Calculated properties

Formula; Symmetry; System; Functional; Remark; Result
indium phosphide (InP); F4̄3m; ordered alloy with arsenic at a site fraction x = 1/8 on the phosphorus sublattice, charge-neutral In₈P₇As cell with F4̄3m symmetry, under [111] uniaxial tensile stress, remaining stresses zero; r²SCAN; -; "d_min(In–P) at peak stress (neighbor pairs of the unstrained lattice) 2.58 Å; max. In-P interatomic distance at max. stress (zero-strain neighbor list) 2.97 Å; d_min(In–As) at peak stress (neighbor pairs of the unstrained lattice) 2.65 Å; max. In-As interatomic distance at max. stress (zero-strain neighbor list) 2.95 Å"
the reaction SiCl3* → SiCl2* + Cl* on Si-terminated NiSi2(111) precovered with 7.8 O per nm²; -; 1.15 nm² cell; harmonic transition-state theory on rev-vdW-DF2; "this method missed its lab check on clean surfaces' barriers; the surface itself rearranges; the layer rearranges into a lower form than its reference; the layer has a lower arrangement that the search missed; counts from the reactant's rearranged layer; the search may have missed a lower arrangement of the layer; may include a further rebuilding of the surface; may be too fast, as any rise to the separated fragments isn't counted"; "log₁₀ of the forward rate constant kf (s⁻¹) at 200 °C 9.9; log₁₀ of the forward rate constant kf (s⁻¹) at 300 °C 10.3; log₁₀ of the forward rate constant kf (s⁻¹) at 400 °C 10.7"
yttrium aluminum garnet (YAG); -; Y-site Bi; r²SCAN; -; "nearest-neighbor Bi-O distance (charge state +2) 2.21 Å; off-center displacement of Bi (charge state +2) 0.01 Å; nearest-neighbor Bi-O distance (charge state +1) 2.30 Å; off-center displacement of Bi (charge state +1) 0.00 Å; nearest-neighbor Bi-O distance (charge state 0) 2.37 Å; off-center displacement of Bi (charge state 0) 0.01 Å"
amorphous In₂O₃ (a-In₂O₃); -; "O atom (bonded to 4 In; 3.62 Å from the defect) at interstitial H (charge -1; as H on metal; nearest metals In at 1.9 Å, In at 2.1 Å, In at 2.9 Å, In at 3.3 Å and In at 3.4 Å)"; LAK on r2SCAN geometries; "such values missed their lab check; a learned potential made the glass; usually not the lowest form at this charge"; ¹⁷O C_Q 2.66 MHz
rhombohedral YOF; R-3m; Sr on Y's site; HSE06; "the host's gap may be too narrow; not checked against measurements"; "(+/2+) level relative to the valence band maximum 0.64 eV; (+/2+) level's depth below the conduction band minimum 6.00 eV; (-/+) level relative to the valence band maximum 1.31 eV; (-/+) level's depth below the conduction band minimum 5.33 eV"
alpha-cristobalite SiO₂ (101) surface carrying 4.9 × 10¹⁴ single silanols/cm²; -; "band of the bend of OH bonded to Si (the lower in wavenumber of 2 such; one mode per cell) at the reacting site after the step O-H* + SiMe3(NEt2) → O-SiMe2(NEt2)* + CH4, slab model with a cell area of 1.6 nm²"; PBEsol; "such values missed their lab check in r2SCAN+rVV10; the product may have lower forms"; harmonic frequency 1056 cm^-1
aluminum nitride (AlN); -; Al-site Cr, spin magnetic moments of 1 and 2 μB in charge states +2 and +1, respectively; r²SCAN; -; "ΔQ (+2/+1) 0.75 amu^½ Å; largest shift in atomic position between the relaxed +2 and +1 charge states 0.07 Å"
a-InGaZnO₄ terminated by OH at an areal density of 6.9 nm⁻²; -; band of the O-H stretch of OH bonded to Ga (one mode per cell) at the reacting site after the step O-HfCl3* + H2O → O-HfCl2(OH)* + HCl (earlier: HfCl4 binds at O-H and loses Cl as HCl), slab model with a cell area of 1.2 nm²; r2SCAN+rVV10; "one small patch, and a learned potential made the glass; other bonds also changed, which the equation doesn't show; the product may have lower forms"; "average length of the stretching bonds 0.962 Å; axial component of the bond's Cartesian interatomic force constant 49.8 eV/Å²"
HfZrO4; Pc; Ga on Hf's site next to Ta on Hf's site, polar orthorhombic phase, Hf and Zr in alternate (001) planes, charge -1, spin 1/2, about C1 symmetry, nucleus: Zr with 7 O at 2.03 to 2.29 Å, 3.44 Å from the atom with the most spin; r2SCAN on HSE06 geometries; "hardly checked against measurements for such a metal; the isotropic part is numerically unsure by about 3 MHz; the isotropic part lacks core polarization; in a test radical the isotropic part was over 25% off the all-electron value"; isotropic hyperfine parameter a for zirconium-91 -5.46 MHz
the reaction HCOOH* → HCOO* + H* on Ru(0001) precovered with 2.9 CH2CHCH2 per nm²; -; 1.02 nm² cell; rev-vdW-DF2; -; "O-H bond length in the transition state (breaking bond) 1.32 Å; imaginary frequency of the transition state (magnitude, rigid slab) 1039 cm^-1; transition-state net Bader charge of the adsorbate -0.42 e"
HCOOH* on PhEt-covered Mo(321) (1.2 PhEt nm⁻²); -; 1.67 nm² cell, PhEt: ethylbenzene; rev-vdW-DF2; this method missed its lab check on clean surfaces; adsorption energy, with more negative values meaning stronger binding -1.83 eV
3C-silicon carbide; -; Si-site Cu, 3C polytype, charge -1, spin 1, about C3v symmetry, nucleus: C with 4 Si at 1.87 to 1.90 Å, 4.8 Å from the atom with the most spin, mean of 3 alike; HSE06; -; "smallest-magnitude principal component of the carbon-13 HFC tensor 1.70 MHz; A(¹³C) principal value (second largest in magnitude) 1.74 MHz; largest-magnitude principal value of the ¹³C hyperfine tensor 4.69 MHz; core contribution to A_iso(¹³C) -0.93 MHz"
bare α-Al2O3(0001); -; ordered monolayer of the thiol C18H38S (R-SH → RS* + H*, R = octadecyl, H* on a surface anion), 5.11 molecules per nm², 1 per cell; r2SCAN+rVV10 on rev-vdW-DF2 geometries; "this kind of calculation missed its lab check; such changes were mostly too negative"; work function shift ΔΦ on coating (vacuum-level step, excluding band bending) 0.80 eV
GaAs:Hf (F-43m, N_Hf = 3.4×10²⁰ cm⁻³, 1.56% of Ga sites); -; neutral dopants on a regular lattice, r2SCAN cell of the dopant-free crystal, SOC off; TASK on r2SCAN geometries; not checked against measurements; "theoretical average position of the spin-majority impurity-derived gap band with respect to the valence band top 1.55 eV; theoretical bottom of the majority-spin impurity band in the band gap, measured from the valence band maximum 1.47 eV; theoretical majority-spin in-gap impurity band maximum above the valence band edge 1.57 eV; in-gap impurity band filling (majority spin) 70 %; Hf character of the majority-spin in-gap impurity band 63 %; contribution from the neighbours of Hf to the impurity band in the band gap (majority spin) 4 %"
PtS₂-supported PtSSe layer (Se-Pt-S bottom to top) in AbC BcA registry; -; anion positions in capital letters, lowest plane first, strained to remove the lattice mismatch; r2SCAN+rVV10; not checked against measurements; "energy difference ΔE from the AbC AbC configuration 9.44 meV per unit cell; interlayer spacing d (between the facing atomic planes) 3.130 Å; potential step ΔV (upper minus lower vacuum) -592.3 mV; interlayer shear frequency ωS in the rigid-layer model 14.2 cm^-1; out-of-plane rigid-layer mode frequency 28.4 cm^-1; 2D electron density lost by the bottom layer to the top layer -4.13 ×10¹² cm⁻²"
bare Ir(111); -; band of the antisymmetric C-H stretch of CH3 bonded to Pt (4 modes per cell) at the reacting site after the step Pt(MeCp)Me3 → Pt(MeCp)Me2* + Me*, 1.0 nm² cell; rev-vdW-DF2; "such values missed their lab check in r2SCAN+rVV10; other bonds also changed, which the equation doesn't show; the product may have lower forms"; intensity-weighted ⟨ν̃_harm⟩ 3024 cm^-1
H loss from cyclo[CH₂CH₂CH₂CHCH]* to the surface, giving cyclo[CH₂CH₂CHCHCH]* + H*, on Hf/N-terminated HfN(100); -; -; harmonic transition-state theory on optB88-vdW//rev-vdW-DF2; the same calculation in rev-vdW-DF2 missed its lab check on barriers; "log₁₀ of the forward rate constant kf (s⁻¹) at 200 °C 5.7; log₁₀ of the forward rate constant kf (s⁻¹) at 300 °C 7.0; log₁₀ of the forward rate constant kf (s⁻¹) at 400 °C 7.9; log10 of the reverse rate coefficient in s⁻¹ per surface site at 300 °C, for unit coverages of the reacting species 3.6; base-10 logarithm of the reactive sticking coefficient at 300 °C 0.0"
gas-phase ligand exchange TiHCpCl2 + BH3 → TiH2CpCl + BH2Cl; -; -; collision-limit rate theory on PBE0-D3(BJ)//ωB97X-D3(BJ); "not checked against measurements; no saddle was found, and the real rate may be far lower; the pair may be trapped as a complex"; "log10 rate constant (upper bound, cm3 molecule-1 s-1, 100 °C, high-P limit) -21.2; log10 rate constant (upper bound, cm3 molecule-1 s-1, 200 °C, high-P limit) -18.4; log10 rate constant (upper bound, cm3 molecule-1 s-1, 300 °C, high-P limit) -16.6; log10 rate constant (upper bound, cm3 molecule-1 s-1, 400 °C, high-P limit) -15.3"
2H-MoSe2; P63/mmc; Pt on Mo's site; DD-RSH-CAM; -; highest stable charge q 1 e
intact O₂ molecule in the interstitial space of amorphous In–Ga–Zn oxide (In/Ga/Zn = 2/1/2); -; mean of void-adjacent sites; HSE06; "a learned potential made the glass; not checked against measurements, and a related check on crystals missed"; (2-/-) level's depth below the conduction band minimum 0.36 eV
amorphous InZnO_x (In/Zn = 1/3); -; "O atom (bonded to 3 In and 1 Zn; 3.75 Å from the defect) at an O vacancy with one H 2.4 Å away (charge -1; as H on metal; the missing O was bonded to 1 In and 3 Zn; the metals nearest to the vacant site are In at 1.7 Å, Zn at 1.8 Å, Zn at 2.0 Å, Zn at 2.3 Å and In at 3.3 Å)"; r²SCAN; "such values missed their lab check; a learned potential made the glass; it may ionize in a larger cell; metals trap two of the electrons, and in HSE06 such forms are almost never as stable as charge +1"; "¹⁷O C_Q -2.18 MHz; asymmetry parameter η of the electric field gradient tensor 0.78"
m-hafnium oxide; -; Lu–Lu defect pair (Lu_{Hf}–Lu_{Hf}), spin magnetic moments of 1 and 0 μB in charge states -1 and -2, respectively, metastable in charge state -2; HISS + one-dimensional multiphonon theory with HSE06 coupling; "one charge is never the lowest (negative U); the pair isn't bound at some charges; the host also self-traps holes; from an extrapolated curve; near or past the s-wave limit, so it only shows fast capture; such values missed their lab check badly, and real capture can be far faster"; hole capture cross section by direct multiphonon emission at 300 K for the defect in charge state -2 3.9e-12 cm²
Ta4N3; I4/mmm; Na migration by the interstitial mechanism, vacancy-ordered rock-salt structure; r²SCAN; "not checked against measurements; the ideal crystal is unstable in this method"; "migration barrier within the (001) plane 2.02 eV; 3D migration barrier 2.79 eV; transition-state solution energy of Na, highest saddle, vs. elemental bulk Na 10.78 eV"
monoclinic zirconia; -; N–N defect pair (N_{O}–N_{O}), charge +3, spin 1/2, on the O site with 3 Zr at a mean 2.09 Å and the O site with 3 Zr at a mean 2.09 Å, about C1 symmetry, nucleus: O with 4 Zr at 2.05 to 2.34 Å, 3.64 Å from the atom with the most spin; PBEsol on HSE06 geometries; -; "a_iso(¹⁷O) -3.86 MHz; ¹⁷O dipolar hyperfine coupling T (A∥ = a_iso + 2T) -2.26 MHz; ¹⁷O quadrupolar coupling constant CQ 0.72 MHz; net spin within the atom's Voronoi cell 0.016 electrons"
Si(111):H (1 H per top Si); -; etch step (*Si)3Si(CH3) + HCl(g) → (*Si)2SiCl(CH3) + *SiH (HCl breaking the Si-Si back bond), lateral cell size: 1.15 nm²; transition-state theory on HSE06-D3(BJ)//r2SCAN+rVV10 with a ωB97M-V cluster correction; "r2SCAN+rVV10 missed its lab check on barriers; a lower path may exist"; "log10 of the reaction rate per free site in s⁻¹ from the gas phase at 1 Torr and 25 °C -28.0; log10 of the reaction rate per free site in s⁻¹ from the gas phase at 1 Torr and 250 °C -14.7; log10 of the reaction rate per free site in s⁻¹ from the gas phase at 1 Torr and 600 °C -7.5; log10 of the rate constant in s⁻¹ for reaction from the adsorbed state at 25 °C -21.3"
amorphous InGaO_x (In/Ga = 1/5); -; "O atom (neighbours Ga at 1.92 Å (which has 3 O), In at 2.13 Å (6 O); H at 0.982 Å; 0.98 Å from the defect) at an O vacancy with one H 3.1 Å away (charge 0; as a hydroxyl; the missing O was bonded to 1 In and 2 Ga; the metals nearest to the vacant site are Ga at 1.5 Å, Ga at 1.5 Å, Ga at 3.0 Å, In at 3.0 Å and In at 3.4 Å)"; LAK on r2SCAN geometries; "a learned potential made the glass; this form is never the stable one in HSE06"; "s-like net spin within the atom's PAW radius 0.006 electrons; p contribution to the atom's net spin in its projector augmented-wave (PAW) sphere 0.069 electrons"
a-InGaZnO (In:Ga:Zn = 1:3:2); -; "O atom (bonded to 2 Ga and 1 Zn; 2.49 Å from the defect) at an O vacancy with one H 3.9 Å away (charge -1; as H on metal; the missing O was bonded to 2 Ga and 1 Zn; the metals nearest to the vacant site are Zn at 1.2 Å, Ga at 1.8 Å, Ga at 2.2 Å, Zn at 3.1 Å and Zn at 3.6 Å)"; HSE06 on r2SCAN geometries; "such values missed their lab check; a learned potential made the glass; metals trap two of the electrons, and in HSE06 such forms are almost never as stable as charge +1; includes a lasting rearrangement of the glass"; ¹⁷O C_Q 6.13 MHz
BAs (F-43m) with S on 1.56% of the As sites (5.7×10²⁰ cm⁻³); -; periodic array of neutral dopants, at the undoped r2SCAN lattice, no spin-orbit coupling; HSE06 on r2SCAN geometries; not checked against measurements; electron Fermi energy referenced to the conduction band edge 0.189 eV
amorphous In-Ga-Zn oxide (In:Ga:Zn = 1:1:4); -; "Zn atom (bonded to 5 O; 2.66 Å from the defect) at interstitial H (charge +1; as a hydroxyl; nearest metals Zn at 2.4 Å, Zn at 2.5 Å, Zn at 2.5 Å, Zn at 2.7 Å and In at 3.2 Å)"; LAK on r2SCAN geometries; "such values missed their lab check; a learned potential made the glass"; electric quadrupole interaction constant C_Q(⁶⁷Zn) -15.3 MHz
amorphous HfO₂ film on a monolayer of WSe₂; -; "O atom (bonded to 3 Hf at 1.98 to 2.15 Å; 5.1 Å from the defect's centre; 3.3 Å into the amorphous HfO2 from the interface) at a Se vacancy with added 2 F (charge 0; 1.3 Å into the monolayer WSe2 from the interface) in a stack"; HSE06 ΔSCF on HSE06+D3(BJ) geometries; "atoms' shifts narrowly missed their lab check; one small model of the interface"; change in the same atom's O 1s binding energy on introducing the defect -0.58 eV
interstitial H near the interface of Al2O3 on As-terminated GaAs(001); -; 1.0 Å into the GaAs from interface 2, the lower As-terminated (001) face of GaAs against Al2O3, bonded to 1 As at charge +1, bonded to 1 As at charge -1; HSE06; "one site in one model; a metastable level; this method missed its lab check; includes rebonding"; "ε_vert(0→+1) − E_VBM(GaAs) 0.22 eV; reorganization energy in the final charge state, q = 0 → +1 0.87 eV; ΔQ (+1/0) 15.9 amu^½ Å"
clean GaN(101̄0) slab; -; "surface N atom (bonded to 3 Ga, and to C of the adsorbate; 0.1 Å above the adsorbate-free surface's top heavy atom) beside reacted hexafluoroacetylacetone (enol) (split into C5HF6O2 (on Ga and N) and H (on N)), surface concentration Γ = 1.01 nm⁻²"; r2SCAN ΔSCF on r2SCAN+rVV10 geometries; "its lab check passed, but had no case like this; other products may be lower"; "N 1s binding energy (referenced to the vacuum level of the adsorbate-free surface, calibrated to one measured line) 402.76 eV; N 1s relative binding energy (substrate line set to zero) 0.97 eV; N 1s BE shift from the substrate line (initial-state part only) 0.65 eV; final-state contribution to the N 1s core-level shift relative to the substrate peak 0.32 eV"